DFT results

We ran PBE+U on V2BiLiO7 (P21) and found that its cell length a is 5.207 Å, its unit cell dimension b is 9.224 Å, its unit cell dimension c is 7.982 Å and its cell angle beta (conventional cell) is 108.6 degrees.
When PbGe2Si2 (R3m) (at 1 GPa) is calculated with PBE, the cell length a is 4.144 Å, the unit cell dimension c is 51.06 Å, the mass per unit volume is 5.360 g cm⁻³, the mean NN distance is 2.470 Å and the mean distance between the lead site and the 4 closest atoms is 2.640 Å.
When Bi2MnF12 (I-42d) is calculated with PBE+U, the cell length a is 8.157 Å and the unit cell dimension c is 16.77 Å.
When Zr2SrBaO6 (Amm2) is calculated with PBEsol, the cell length a is 8.309 Å, the unit cell dimension b is 5.877 Å, the unit cell dimension c is 5.894 Å, the mass per unit volume is 5.808 g cm⁻³, the mean NN distance is 2.207 Å and the minimum first-shell distance around O is 2.057 Å.
We ran PBEsol on zinc sulphide (P3m1) (-2.4% uniaxial strain along [0001]) and found that its cell length a is 3.812 Å, its unit cell dimension c is 30.20 Å, its mass per unit volume is 4.256 g cm⁻³, its mean NN distance is 2.301 Å, its minimum first-shell distance around Zn is 2.300 Å and its maximum distance from Zn to its first-shell neighbors is 2.318 Å. In experiments on unstrained ZnS (phase not stated), the density is 3980 kg/m³ (298 K).
When Al2Hf3Ca3C2 (P-4m2) (+1% uniaxial strain along [110]) is calculated with PBE, the cell length a is 4.676 Å, the unit cell dimension c is 9.460 Å, the mass per unit volume is 5.891 g cm⁻³, the mean NN distance is 2.498 Å, the minimum first-shell distance around C is 2.176 Å and the maximum distance from C to its first-shell neighbors is 2.554 Å.
We ran PBEsol on MnCd3As2I2 (P3m1) (no spin) and found that its cell length a is 4.370 Å, its unit cell dimension c is 14.33 Å, its mass per unit volume is 5.574 g cm⁻³ and its mean NN distance is 2.537 Å.
When TaTi (P3m1) (at 3 GPa) is calculated with PBEsol, the cell length a is 2.872 Å, the unit cell dimension c is 14.37 Å, the mass per unit volume is 11.11 g cm⁻³, the mean NN distance is 2.853 Å, the minimum first-shell distance around Ta is 2.872 Å and the maximum distance from Ta to its first-shell neighbors is 3.007 Å.
When BiSb3Se3Te3 (Cm) is calculated with PBE+D3(BJ), the cell length a is 19.65 Å, the unit cell dimension b is 4.179 Å, the unit cell dimension c is 7.238 Å, the mass per unit volume is 6.723 g cm⁻³, the mean NN distance is 2.887 Å and the cell angle beta (conventional cell) is 97.09 degrees.
We ran PBE on HfAl2PbO6 (Imm2) and found that its cell length a is 5.452 Å, its unit cell dimension b is 7.538 Å, its unit cell dimension c is 5.295 Å, its mass per unit volume is 8.175 g cm⁻³ and its mean NN distance is 1.984 Å.
We ran PBEsol on PbSi7C8 (P3m1) and found that its cell length a is 3.148 Å, its unit cell dimension c is 20.83 Å, its mass per unit volume is 4.643 g cm⁻³, its mean NN distance is 1.899 Å, its minimum first-shell distance around Pb is 2.116 Å and its maximum distance from Pb to its first-shell neighbors is 2.285 Å.
When Zn2MgTe3 (P3m1) (-1.6% biaxial strain in the (11-20) plane) is calculated with r2SCAN, the cell length a is 4.355 Å, the unit cell dimension c is 21.37 Å, the mass per unit volume is 5.016 g cm⁻³, the mean NN distance is 2.649 Å, the minimum first-shell distance around Mg is 2.722 Å and the maximum distance from Mg to its first-shell neighbors is 2.772 Å.
When NiPdMnFe (Pmmm) (+1% uniaxial strain along [010]) is calculated with PBE, the cell length a is 3.632 Å, the unit cell dimension b is 3.825 Å, the unit cell dimension c is 3.793 Å, the mass per unit volume is 8.693 g cm⁻³, the mean NN distance is 2.626 Å and the minimum first-shell distance around Mn is 2.626 Å.
When TlSbO2 (P4mm) is calculated with PBE+D3(BJ), the cell length a is 3.801 Å, the unit cell dimension c is 5.164 Å, the mass per unit volume is 7.973 g cm⁻³, the mean NN distance is 2.214 Å, the minimum first-shell distance around Tl is 2.534 Å and the maximum distance from Tl to its first-shell neighbors is 2.534 Å.
When RuZrN2 (R-3m) (-1% biaxial strain in the (0001) plane) is calculated with PBE, the cell length a is 3.285 Å, the unit cell dimension c is 13.57 Å, the mass per unit volume is 8.657 g cm⁻³, the mean NN distance is 2.187 Å, the minimum first-shell distance around N is 2.165 Å and the maximum distance from N to its first-shell neighbors is 2.253 Å.
When cubic perovskite calcium hafnate (Pm-3m) is calculated with PBEsol, the cell length a is 4.062 Å, the mass per unit volume is 6.604 g cm⁻³, the mean NN distance is 2.199 Å, the minimum first-shell distance around O is 2.031 Å and the maximum distance from O to its first-shell neighbors is 2.031 Å.
When ordered In0.5Ga0.5N (P3m1) (-2% uniaxial strain along [11-20]) is calculated with PBEsol, the cell length a is 3.355 Å, the unit cell dimension c is 5.521 Å, the mass per unit volume is 6.649 g cm⁻³, the mean NN distance is 1.986 Å, the minimum first-shell distance around In is 2.097 Å and the maximum distance from In to its first-shell neighbors is 2.168 Å.
When YIn2Al2N5 (Cm) (+2% uniaxial strain along [010]) is calculated with PBE, the cell length a is 11.40 Å, the unit cell dimension b is 3.466 Å, the unit cell dimension c is 8.393 Å, the mass per unit volume is 5.201 g cm⁻³, the mean NN distance is 2.001 Å and the minimum first-shell distance around Al is 1.897 Å.
We ran PBE on Pb2HfZrO6 (P4/mmm) (at 8 GPa) and found that its cell length a is 4.108 Å, its unit cell dimension c is 8.217 Å, its mass per unit volume is 9.344 g cm⁻³, its mean NN distance is 2.219 Å, its minimum first-shell distance around O is 2.042 Å and its maximum distance from O to its first-shell neighbors is 2.067 Å.
We ran r²SCAN+rVV10 on PdN6H12O4 (C2/m) and found that its cell length a is 10.31 Å, its mass per unit volume is 2.253 g cm⁻³, its mean NN distance is 1.119 Å and its cell angle beta (conventional cell) is 113.1 degrees.
We ran PBE on KLaSn2O6 (P4/mmm) (at 7.5 GPa) and found that its cell length a is 4.029 Å, its unit cell dimension c is 8.141 Å, its mass per unit volume is 6.428 g cm⁻³, its mean NN distance is 2.174 Å, its minimum first-shell distance around O is 1.996 Å and its maximum distance from O to its first-shell neighbors is 2.074 Å.
When HfZrCl8 (P-1) is calculated with PBE+D3(BJ), the cell length a is 6.317 Å, the unit cell dimension b is 7.397 Å, the unit cell dimension c is 11.97 Å, the mass per unit volume is 3.351 g cm⁻³, the mean NN distance is 2.386 Å and the minimum first-shell distance around Cl is 2.309 Å.
When Si2GeN4 (P21/m) (-1% uniaxial strain along [010]) is calculated with PBEsol, the cell length a is 7.758 Å, the unit cell dimension b is 2.936 Å, the unit cell dimension c is 7.790 Å, the mass per unit volume is 3.982 g cm⁻³, the mean NN distance is 1.746 Å and the minimum first-shell distance around Ge is 1.812 Å.
When HfAl2SrO6 (Imm2) (+2% biaxial strain in the (100) plane) is calculated with PBE, the cell length a is 5.316 Å, the unit cell dimension b is 7.659 Å, the unit cell dimension c is 5.355 Å, the mass per unit volume is 6.337 g cm⁻³, the mean NN distance is 1.982 Å and the minimum first-shell distance around Al is 1.872 Å.